Relaxed structures from a DFT study of Zn on Hf's site near the interface of amorphous HfO2 on amorphous InGaZn4O7

They can include metastable forms and reference structures, such as a clean host or a free molecule. Learned potentials proposed many of the starting structures, and made any amorphous part.

A periodic cell (Ga11Hf39In11O157Zn45, charge -2), relaxed in r2SCAN:
263
Lattice="11 0 0 0 11 0 0 0 26.5684" pbc="T T T"
O 4.385 8.604 0.129
In 1.247 2.66 0.545
O 10.918 7.198 0.627
O 2.916 6.514 0.67
O 9.693 9.566 0.921
O 6.739 9.024 0.963
Zn 0.198 10.8 1.05
Zn 7.292 7.164 1.16
O 6.152 5.579 1.34
Zn 5.889 1.818 1.369
O 1.401 4.519 1.437
Zn 2.845 8.402 1.439
O 5.136 0.013 1.551
In 7.965 10.572 1.601
O 1.804 9.932 1.712
O 10.783 1.637 1.938
Zn 4.389 6.047 1.956
Zn 3.269 0.154 2.072
Zn 10.138 8.017 2.221
O 2.533 1.949 2.279
O 7.746 1.486 2.361
Zn 5.491 9.224 2.539
O 5.42 3.236 2.598
O 8.88 4.169 2.693
Zn 6.909 4.401 2.708
Ga 9.267 2.398 2.755
O 8.402 7.305 2.821
O 4.244 7.827 2.883
Zn 1.457 5.191 3.185
Zn 0.973 1.874 3.562
In 3.673 3.207 3.609
O 3.441 5.442 3.616
O 7.035 10.005 3.611
O 0.111 6.512 3.684
O 10.254 9.191 3.951
O 3.977 10.642 3.978
In 9.032 5.748 4.13
Zn 5.771 0.32 4.348
O 1.691 3.525 4.406
O 9.951 1.907 4.487
Zn 8.186 8.728 4.472
O 7.075 4.924 4.64
Ga 3.639 7.075 4.58
O 2.199 8.364 4.608
Zn 10.15 10.98 4.708
Ga 0.413 7.967 4.779
O 1.271 0.347 5.043
O 4.966 2.109 5.016
Ga 2.734 10.07 5.127
Zn 6.295 3.411 5.445
O 8.264 7.237 5.695
O 5.037 7.408 5.73
Zn 1.035 4.698 5.882
O 10.03 4.983 5.867
Zn 9.546 3.087 6.071
Zn 6.523 6.181 6.115
O 8.901 10.444 6.107
O 2.348 6.094 6.295
O 6.001 10.889 6.368
Ga 1.186 1.387 6.594
O 0.086 7.961 6.585
O 7.75 2.456 6.719
Zn 5.353 9.03 6.742
Zn 4.658 1.336 6.75
Ga 7.676 0.54 6.928
O 0.448 3.018 6.911
O 5.351 4.54 6.896
O 3.301 9.557 6.86
In 9.469 6.598 7.33
O 2.842 1.183 7.396
Zn 10.191 9.598 7.358
Zn 3.7 5.319 7.476
Zn 1.986 7.673 7.551
O 0.137 0.315 7.688
O 7.637 5.551 7.984
O 6.348 8.374 8.34
In 6.598 3.668 8.407
Ga 2.672 10.493 8.449
O 5.238 2.039 8.491
O 7.706 0.297 8.744
Zn 0.652 3.904 8.7
O 10.697 5.59 8.725
O 9.408 8.423 8.749
O 3.509 6.92 8.842
O 1.483 9.109 8.832
O 2.612 4.168 8.895
Zn 3.329 2.38 9.206
Ga 0.255 0.949 9.425
Zn 4.646 8.38 9.463
Zn 5.757 0.574 9.625
In 6.747 6.481 9.619
O 4.207 10.278 9.582
O 2.057 0.8 9.829
O 10.681 2.617 9.797
In 7.712 9.367 9.803
O 5.366 4.909 10.038
In 10.966 8.97 10.306
Zn 8.29 1.366 10.435
O 7.386 3.133 10.398
O 10.119 10.909 10.381
In 3.313 5.534 10.453
Ga 10.301 5.932 10.462
O 8.453 6.135 10.878
O 6.082 8.025 10.858
O 4.105 2.113 11.033
O 6.918 0.009 11.097
O 0.557 7.132 11.052
Zn 5.596 3.378 11.378
O 8.963 8.884 11.495
In 3.35 10.997 11.532
Zn 8.436 4.278 11.634
O 10.441 4.56 11.705
Zn 10.777 2.631 11.765
O 1.6 9.807 11.903
O 3.739 6.944 12.042
O 2.322 4.614 12.08
Zn 2.083 7.97 12.162
O 9.094 1.604 12.307
Zn 9.44 10.637 12.264
Zn 2.759 2.674 12.379
Zn 8.348 7.401 12.558
Ga 5.192 7.961 12.602
O 4.752 9.758 12.572
O 1.043 1.818 12.928
Zn 6.41 10.797 12.961
Zn 0.571 5.446 13.073
O 5.166 4.031 13.181
O 6.596 7.03 13.404
O 3.741 0.935 13.458
O 8.192 4.1 13.544
Zn 3.483 5.089 13.661
O 1.43 7.098 13.749
Zn 1.068 10.859 13.687
O 6.553 1.629 13.799
Ga 8.289 2.276 13.899
O 9.585 6.64 13.881
O 10.239 9.948 13.876
Zn 6.51 5.098 13.99
O 7.231 9.599 14.278
O 2.965 3.193 14.357
Zn 10.778 8.098 14.355
O 10.932 4.241 14.595
Zn 4.104 10.259 14.596
Hf 4.816 2.245 14.702
O 4.572 8.193 14.676
O 2.217 9.693 14.847
Hf 1.15 2.681 14.982
O 9.343 1.507 15.193
Hf 9.296 5.224 15.352
Hf 2.618 7.691 15.405
Hf 8.804 10.319 15.409
O 1.018 0.828 15.546
O 3.133 5.741 15.475
Hf 6.569 7.858 15.533
O 7.301 5.901 15.611
O 4.782 0.677 16.019
O 5.097 3.746 16.082
O 0.691 7.853 16.138
O 8.514 8.341 16.135
O 8.161 3.722 16.19
O 7.56 0.44 16.564
O 10.336 9.947 16.62
O 1.848 3.327 16.754
Hf 1.385 10.26 16.861
O 5.429 6.581 17.008
O 5.922 9.111 17.002
O 9.842 5.995 17.111
O 2.984 8.764 17.136
Hf 3.415 4.633 17.208
Hf 8.728 2.072 17.271
Hf 6.642 4.735 17.422
Hf 10.183 7.993 17.507
Hf 5.862 0.095 17.687
O 10.237 3.472 17.946
O 1.974 0.722 18.022
Hf 4.531 7.923 18.182
O 10.164 0.985 18.268
O 7.309 2.947 18.408
O 3.028 6.261 18.401
Hf 0.915 2.313 18.499
O 4.955 4.323 18.548
O 0.545 9.257 18.575
O 7.739 5.856 18.762
O 7.52 0.398 19.038
O 8.831 8.672 18.958
O 4.77 9.874 18.965
O 2.448 3.775 19.081
O 5.074 1.485 19.166
Hf 9.66 5.076 19.199
O 0.237 6.756 19.326
Hf 9.338 10.661 19.617
O 5.637 7.421 19.861
Hf 4.213 3.2 20.117
Hf 1.849 5.556 20.158
Hf 7.69 7.646 20.295
O 0.683 1.8 20.408
Hf 7.303 2.067 20.443
O 8.797 3.636 20.439
O 0.196 4.37 20.398
Hf 1.093 8.719 20.394
O 2.438 10.245 20.582
Hf 4.376 10.98 20.557
O 2.691 7.45 20.846
O 9.071 1.173 20.923
O 9.001 6.356 20.984
O 10.867 10.24 20.973
O 5.925 3.488 21.108
O 3.354 1.654 21.153
O 8.326 9.53 21.298
O 6.185 0.53 21.421
O 3.337 4.684 21.366
Hf 10.279 2.792 21.6
Hf 4.685 7.398 21.726
Hf 1.601 0.662 21.87
O 4.752 9.449 21.877
O 10.97 7.92 22.068
O 6.74 7.956 22.189
O 1.252 5.761 22.404
O 7.654 2.476 22.709
O 1.286 2.845 22.685
O 5.657 5.889 22.65
Hf 6.627 10.027 22.683
Hf 9.925 6.151 22.783
Hf 9.968 9.856 22.84
O 10.806 0.848 22.926
O 1.491 9.623 22.985
Hf 6.399 4.06 23.064
O 10.113 4.173 23.075
Hf 2.512 4.25 23.28
O 3.632 7.489 23.448
Hf 1.592 7.577 23.426
O 2.672 0.738 23.641
O 4.473 3.426 23.591
O 8.077 5.462 23.588
O 8.286 10.764 23.637
O 8.947 8.015 23.709
Hf 7.027 7.098 24.162
O 5.705 0.588 24.265
Zn 0.345 2.096 24.451
O 6.095 8.938 24.52
Hf 7.731 1.479 24.617
O 10.981 6.752 24.617
Hf 4.042 1.826 24.849
O 2.393 5.711 24.797
O 10.71 9.708 24.798
Zn 9.216 4.006 24.899
Hf 1.844 10.393 24.93
O 7.103 3.502 25.027
O 9.511 2.054 25.105
O 2.307 2.976 25.177
O 5.563 6.09 25.29
O 2.088 8.399 25.298
Hf 3.873 7.144 25.483
Hf 9.84 8.149 25.708
O 3.625 0.008 25.861
O 10.868 4.197 25.955
O 8.118 7.156 25.964
O 0.918 0.812 26.079
Hf 5.533 10.197 26.08
Zn 5.873 4.381 26.309
O 7.213 0.462 26.369
O 4.946 2.656 26.433
Hf 1.03 5.733 26.391

A periodic cell (Ga11Hf39In11O157Zn45), relaxed in r2SCAN:
263
Lattice="11 0 0 0 11 0 0 0 26.5684" pbc="T T T"
O 4.373 8.579 0.176
In 2.421 2.543 0.538
O 10.933 7.127 0.621
O 2.923 6.447 0.673
O 6.771 8.991 0.947
O 9.703 9.518 0.913
Zn 7.334 7.098 1.137
Zn 0.241 10.767 1.173
O 1.475 4.276 1.279
O 6.175 5.507 1.285
Zn 5.814 1.716 1.393
Zn 2.858 8.281 1.546
In 7.991 10.548 1.635
O 5.099 10.915 1.583
O 1.832 9.822 1.732
Zn 4.444 5.969 1.995
Zn 10.133 7.955 2.236
Zn 3.296 10.929 2.293
O 5.322 3.253 2.434
O 10.528 1.06 2.457
O 7.587 1.387 2.543
O 2.661 1.786 2.464
Zn 5.572 9.078 2.589
O 8.881 4.012 2.727
Zn 6.913 4.297 2.677
O 8.433 7.165 2.755
O 4.271 7.731 2.911
Ga 9.147 2.238 3.024
Zn 1.469 5.049 3.047
Zn 0.968 1.827 3.533
O 3.439 5.355 3.593
O 7.08 9.881 3.607
In 3.745 3.178 3.749
O 0.174 6.388 3.651
O 10.277 9.08 3.946
In 9.037 5.67 4.113
O 4.061 10.553 4.101
Zn 5.883 0.282 4.314
O 1.673 3.466 4.351
O 7.054 4.879 4.59
Ga 3.603 6.968 4.646
O 2.221 8.324 4.577
Zn 8.271 8.771 4.628
Zn 10.218 10.953 4.592
O 9.829 1.899 4.749
Ga 0.45 7.864 4.75
O 1.292 0.293 5.044
O 5.075 2.086 5
Ga 2.74 10.01 5.184
Zn 6.407 3.373 5.519
O 8.28 7.175 5.683
O 5.05 7.361 5.723
Zn 1.05 4.688 5.821
O 10.052 4.984 5.881
O 8.927 10.36 6.042
Zn 6.537 6.145 6.089
Zn 9.568 3.12 6.232
O 2.419 6.07 6.207
O 6.056 10.864 6.343
Ga 1.181 1.379 6.567
O 0.138 7.911 6.565
Zn 4.695 1.284 6.728
Zn 5.39 9.002 6.683
O 7.752 2.443 6.806
Ga 7.746 0.502 6.899
O 0.536 3.045 6.925
O 5.362 4.511 6.889
O 3.308 9.466 6.896
O 2.859 1.122 7.332
In 9.489 6.586 7.329
Zn 10.264 9.577 7.324
Zn 3.716 5.305 7.478
Zn 2.018 7.69 7.528
O 0.086 0.354 7.657
O 7.653 5.518 7.976
O 6.365 8.362 8.305
In 6.584 3.651 8.43
Ga 2.677 10.492 8.441
O 5.218 2.016 8.483
O 7.732 0.277 8.719
Zn 0.685 3.922 8.708
O 10.723 5.602 8.734
O 9.428 8.421 8.72
O 3.488 6.923 8.818
O 1.443 9.143 8.802
O 2.642 4.177 8.895
Zn 3.334 2.376 9.189
Ga 0.25 0.967 9.395
Zn 4.648 8.385 9.391
Zn 5.767 0.544 9.582
In 6.752 6.478 9.579
O 4.201 10.274 9.579
O 2.058 0.822 9.792
O 10.682 2.636 9.782
In 7.729 9.361 9.761
O 5.36 4.923 10.04
In 10.957 8.979 10.291
Zn 8.282 1.369 10.401
O 7.368 3.132 10.411
In 3.309 5.552 10.448
O 10.129 10.925 10.368
Ga 10.302 5.95 10.46
O 6.069 8.028 10.808
O 8.446 6.157 10.865
O 4.076 2.134 11.046
O 6.914 0.007 11.067
O 0.545 7.154 11.079
Zn 5.579 3.386 11.382
In 3.342 0.026 11.517
O 8.952 8.902 11.473
Zn 8.427 4.299 11.608
Zn 10.768 2.65 11.741
O 10.428 4.58 11.709
O 1.601 9.841 11.915
O 2.298 4.654 12.082
O 3.717 6.95 12.061
Zn 2.072 8 12.172
Zn 9.43 10.66 12.224
O 9.08 1.63 12.274
Zn 2.733 2.717 12.364
Zn 8.322 7.421 12.527
Ga 5.187 7.984 12.508
O 4.723 9.764 12.566
O 1.026 1.851 12.931
Zn 6.377 10.822 12.918
Zn 0.577 5.481 13.051
O 5.147 4.059 13.186
O 6.553 7.079 13.386
O 3.726 0.947 13.474
O 8.179 4.146 13.533
Zn 3.472 5.137 13.66
Zn 1.057 10.896 13.673
O 6.525 1.653 13.766
Ga 8.254 2.313 13.833
O 1.397 7.15 13.774
O 9.542 6.699 13.884
O 10.215 9.996 13.856
Zn 6.493 5.142 13.957
O 2.952 3.228 14.346
Zn 10.751 8.15 14.329
O 7.167 9.633 14.265
O 10.922 4.299 14.599
Zn 4.086 10.282 14.595
Hf 4.793 2.266 14.685
O 4.512 8.242 14.739
O 2.186 9.757 14.891
Hf 1.13 2.727 14.955
O 9.285 1.553 15.152
Hf 9.273 5.271 15.323
Hf 8.748 10.381 15.344
Hf 2.575 7.74 15.423
O 3.085 5.784 15.488
Hf 6.508 7.894 15.494
O 0.96 0.888 15.566
O 7.264 5.949 15.591
O 4.776 0.721 16.034
O 5.069 3.784 16.087
O 8.457 8.403 16.112
O 8.13 3.789 16.184
O 0.638 7.975 16.166
O 7.54 0.473 16.56
O 10.251 10.039 16.594
O 1.842 3.353 16.74
Hf 1.305 10.306 16.843
O 5.384 6.58 17.012
O 5.888 9.13 16.995
O 9.809 6.073 17.102
Hf 8.714 2.115 17.203
Hf 3.4 4.654 17.188
O 2.898 8.772 17.211
Hf 6.598 4.752 17.382
Hf 10.054 8.101 17.442
Hf 5.863 0.107 17.667
O 10.223 3.53 17.874
O 1.941 0.737 18.028
Hf 4.505 7.949 18.167
O 10.116 1.057 18.269
O 7.249 2.905 18.34
O 3.011 6.264 18.447
Hf 0.895 2.344 18.456
O 4.935 4.328 18.56
O 0.301 9.429 18.652
O 7.711 5.887 18.76
O 8.751 8.683 18.964
O 4.774 9.879 18.968
O 7.53 0.346 19.059
O 2.434 3.77 19.065
Hf 9.646 5.132 19.1
O 5.109 1.481 19.201
O 0.273 6.839 19.364
Hf 9.379 10.672 19.604
O 5.591 7.417 19.864
Hf 4.185 3.194 20.086
Hf 1.854 5.575 20.122
O 8.719 3.663 20.302
O 0.177 4.38 20.289
Hf 7.656 7.601 20.267
O 0.628 1.762 20.37
Hf 7.269 2.039 20.36
Hf 1.025 8.699 20.353
O 2.439 10.184 20.572
Hf 4.405 10.956 20.555
O 9.057 1.187 20.946
O 2.631 7.458 20.925
O 8.995 6.343 20.997
O 3.312 1.605 21.1
O 5.895 3.434 21.1
O 10.862 10.318 21.117
O 8.347 9.486 21.327
O 6.198 0.515 21.435
Hf 10.186 2.885 21.427
O 3.247 4.636 21.376
Hf 4.68 7.393 21.728
Hf 1.619 0.616 21.767
O 4.766 9.438 21.892
O 10.971 7.914 22.016
O 6.733 7.922 22.197
O 1.191 5.755 22.433
O 1.225 2.704 22.551
O 5.655 5.87 22.65
O 7.711 2.533 22.74
Hf 6.649 9.994 22.679
Hf 9.975 6.16 22.758
O 10.114 4.202 22.924
Hf 9.9 9.635 22.861
Hf 6.334 4.02 23.03
O 1.336 9.71 23.042
O 0.245 1.774 23.141
Hf 2.45 4.261 23.336
Hf 1.627 7.62 23.388
O 4.347 3.413 23.453
O 3.648 7.487 23.463
O 2.716 0.697 23.568
O 8.343 10.792 23.61
O 8.043 5.343 23.724
O 8.95 7.969 23.67
O 5.729 0.505 24.178
Hf 6.991 7.051 24.173
O 6.143 8.917 24.547
Hf 7.663 1.474 24.593
Hf 4.149 1.724 24.606
O 0.04 6.868 24.575
Zn 9.17 4.066 24.716
O 2.411 5.702 24.794
O 10.628 9.816 24.838
O 2.246 2.966 24.985
O 6.556 3.231 24.968
Hf 1.817 10.453 24.971
Zn 0.217 2.366 25.236
O 9.306 2.198 25.288
O 5.528 6.08 25.293
O 2.116 8.475 25.255
Hf 3.853 7.153 25.516
O 10.842 4.306 25.655
O 3.649 0.015 25.794
Hf 9.867 8.16 25.76
O 8.151 7.156 25.927
Hf 5.523 10.136 26.143
O 1.062 0.909 26.306
Zn 5.689 4.32 26.34
O 7.094 0.544 26.433
Hf 1.026 5.648 26.385
O 4.468 2.622 26.478

A periodic cell (Ga11Hf39In11O157Zn45, charge +2), relaxed in r2SCAN:
263
Lattice="11 0 0 0 11 0 0 0 26.5684" pbc="T T T"
O 4.383 8.606 0.129
In 1.258 2.655 0.548
O 10.925 7.218 0.625
O 2.917 6.496 0.671
O 9.681 9.565 0.93
O 6.685 9.004 1.036
Zn 0.166 10.824 1.037
Zn 7.306 7.165 1.195
O 6.168 5.579 1.347
Zn 5.943 1.813 1.396
O 1.329 4.527 1.407
O 5.162 0.019 1.529
Zn 2.855 8.385 1.48
O 1.831 9.958 1.565
In 7.963 10.54 1.657
O 10.784 1.644 1.923
Zn 3.278 0.159 2.029
Zn 4.4 6.047 1.982
O 2.551 1.951 2.249
Zn 10.141 8.009 2.241
O 7.746 1.492 2.331
O 5.39 3.263 2.534
Zn 5.449 9.234 2.643
O 8.861 4.175 2.685
Zn 6.901 4.393 2.734
Ga 9.268 2.406 2.756
O 8.396 7.316 2.824
O 4.219 7.807 2.896
Zn 1.437 5.189 3.169
Zn 0.973 1.87 3.553
In 3.668 3.21 3.623
O 3.429 5.42 3.594
O 7.033 10.015 3.63
O 0.103 6.525 3.66
O 10.254 9.198 3.95
O 4.007 10.592 3.915
In 9.029 5.759 4.134
Zn 5.774 0.335 4.379
O 1.677 3.528 4.372
O 9.95 1.904 4.476
O 7.064 4.911 4.633
Ga 3.59 7.026 4.641
O 2.192 8.373 4.572
Zn 8.204 8.786 4.564
Zn 10.171 10.985 4.72
Ga 0.413 7.97 4.776
O 1.302 0.36 5.014
O 4.972 2.117 4.992
Ga 2.751 10.066 5.101
Zn 6.326 3.391 5.487
O 8.248 7.224 5.695
O 5.045 7.408 5.712
Zn 1.043 4.706 5.865
O 10.037 4.991 5.855
Zn 9.56 3.092 6.073
Zn 6.515 6.173 6.123
O 8.886 10.405 6.082
O 2.393 6.111 6.23
O 5.996 10.901 6.37
Ga 1.198 1.398 6.575
O 0.093 7.946 6.58
O 7.759 2.451 6.706
Zn 5.354 9.026 6.732
Zn 4.663 1.358 6.753
O 3.309 9.561 6.834
Ga 7.687 0.536 6.917
O 0.467 3.034 6.893
O 5.355 4.544 6.889
In 9.469 6.592 7.335
O 2.848 1.188 7.379
Zn 10.211 9.595 7.355
Zn 3.698 5.318 7.485
Zn 1.987 7.684 7.542
O 0.117 0.335 7.649
O 7.626 5.556 7.979
O 6.352 8.378 8.336
In 6.593 3.682 8.428
Ga 2.676 10.505 8.424
O 5.227 2.057 8.5
O 7.712 0.305 8.731
Zn 0.647 3.907 8.692
O 10.703 5.598 8.726
O 9.411 8.423 8.74
O 3.489 6.927 8.83
O 1.476 9.13 8.809
O 2.612 4.181 8.888
Zn 3.317 2.39 9.207
Ga 0.247 0.952 9.395
Zn 4.638 8.387 9.428
Zn 5.766 0.565 9.588
In 6.743 6.493 9.616
O 4.205 10.285 9.571
O 2.052 0.81 9.808
O 10.676 2.619 9.787
In 7.725 9.377 9.788
O 5.356 4.924 10.044
In 10.964 8.966 10.284
Zn 8.288 1.379 10.418
O 7.376 3.142 10.412
In 3.301 5.546 10.45
O 10.127 10.904 10.361
Ga 10.302 5.938 10.461
O 8.448 6.148 10.876
O 6.053 8.041 10.851
O 6.912 0.013 11.075
O 4.08 2.124 11.054
O 0.559 7.14 11.059
Zn 5.588 3.389 11.381
In 3.335 0.008 11.495
O 8.957 8.898 11.498
Zn 8.436 4.291 11.628
Zn 10.784 2.635 11.747
O 10.439 4.566 11.708
O 1.605 9.823 11.927
O 2.321 4.617 12.09
O 3.721 6.933 12.086
Zn 2.067 7.975 12.167
Zn 9.465 10.647 12.24
O 9.097 1.609 12.288
Zn 2.756 2.687 12.393
Zn 8.329 7.406 12.538
Ga 5.184 7.971 12.567
O 4.741 9.784 12.594
Zn 6.432 10.806 12.929
O 1.035 1.841 12.952
Zn 0.585 5.441 13.06
O 5.165 4.037 13.197
O 6.57 7.056 13.413
O 3.69 0.934 13.478
O 8.199 4.118 13.554
Zn 3.494 5.124 13.655
Zn 1.079 10.884 13.684
O 6.542 1.633 13.784
O 1.405 7.109 13.766
Ga 8.279 2.285 13.855
O 9.555 6.659 13.878
O 10.235 9.983 13.889
Zn 6.513 5.118 13.974
Zn 10.749 8.12 14.298
O 7.191 9.612 14.29
O 2.978 3.2 14.361
O 10.944 4.261 14.615
Zn 4.11 10.264 14.566
Hf 4.829 2.268 14.714
O 4.539 8.232 14.709
O 2.22 9.732 14.869
Hf 1.15 2.696 14.984
O 9.314 1.525 15.176
Hf 9.293 5.241 15.328
Hf 2.597 7.708 15.398
Hf 8.767 10.355 15.374
O 3.119 5.759 15.492
Hf 6.556 7.865 15.519
O 0.984 0.848 15.578
O 7.292 5.915 15.617
O 4.781 0.67 16
O 5.107 3.749 16.104
O 0.641 7.982 16.118
O 8.512 8.358 16.115
O 8.17 3.752 16.214
O 7.538 0.467 16.556
O 10.251 10.028 16.681
O 1.868 3.331 16.77
Hf 1.344 10.256 16.855
O 5.405 6.557 17.018
O 5.918 9.102 17.009
O 9.854 5.993 17.122
Hf 8.727 2.08 17.226
Hf 3.425 4.653 17.224
O 2.934 8.735 17.165
Hf 6.635 4.742 17.414
Hf 10.123 8.004 17.474
Hf 5.853 0.078 17.671
O 1.983 0.696 18.035
O 10.241 3.451 17.981
Hf 4.516 7.922 18.176
O 10.177 0.991 18.268
O 7.308 2.919 18.396
Hf 0.957 2.308 18.492
O 3.025 6.253 18.461
O 4.962 4.313 18.57
O 0.449 9.277 18.59
O 7.744 5.86 18.795
O 7.522 0.329 19.027
O 8.798 8.627 18.961
O 4.748 9.87 18.962
O 2.453 3.761 19.11
O 5.108 1.479 19.199
Hf 9.677 5.079 19.206
O 0.258 6.747 19.376
Hf 9.353 10.597 19.581
O 5.617 7.402 19.862
Hf 4.212 3.187 20.125
Hf 1.852 5.542 20.183
Hf 7.677 7.572 20.272
O 0.701 1.792 20.417
Hf 7.281 2.026 20.37
O 8.776 3.621 20.434
O 0.189 4.349 20.416
Hf 1.076 8.687 20.374
O 2.441 10.211 20.594
Hf 4.38 10.959 20.56
O 9.074 1.169 20.856
O 2.661 7.432 20.938
O 9.005 6.317 21.024
O 10.875 10.229 20.978
O 5.941 3.449 21.117
O 3.344 1.631 21.164
O 8.349 9.524 21.31
O 6.203 0.518 21.427
O 3.35 4.676 21.407
Hf 10.268 2.759 21.577
Hf 4.695 7.382 21.725
Hf 1.601 0.625 21.863
O 4.774 9.426 21.877
O 10.987 7.918 22.071
O 6.763 7.928 22.18
O 1.216 5.728 22.438
O 5.745 5.87 22.644
O 7.705 2.453 22.748
O 1.257 2.843 22.742
Hf 6.664 9.993 22.652
Hf 9.979 6.148 22.792
Hf 9.986 9.819 22.837
O 10.761 0.858 22.895
Hf 6.399 4.02 23.032
O 1.481 9.64 23.017
O 10.106 4.129 23.088
Hf 2.523 4.248 23.309
Hf 1.642 7.574 23.405
O 3.682 7.45 23.462
O 4.505 3.412 23.59
O 2.657 0.748 23.658
O 8.14 5.403 23.7
O 8.963 7.983 23.706
O 8.307 10.733 23.651
Hf 7.046 7.093 24.165
O 5.728 0.588 24.269
Zn 0.311 2.064 24.426
O 6.125 8.924 24.517
Hf 7.725 1.396 24.636
O 0.008 6.778 24.617
Hf 4.053 1.8 24.825
O 2.408 5.708 24.792
O 10.713 9.725 24.818
Zn 9.154 4.012 24.924
Hf 1.842 10.379 24.965
O 9.5 2.112 25.135
O 7.128 3.456 25.059
O 2.388 2.999 25.218
O 5.588 6.073 25.29
O 2.118 8.385 25.279
Hf 3.888 7.125 25.502
Hf 9.847 8.165 25.723
O 3.645 0.031 25.87
O 10.849 4.22 25.904
O 0.894 0.85 26.038
O 8.094 7.214 25.989
Hf 5.541 10.175 26.081
Zn 5.915 4.416 26.325
O 7.257 0.378 26.367
O 5.102 2.651 26.389
Hf 1.029 5.762 26.377
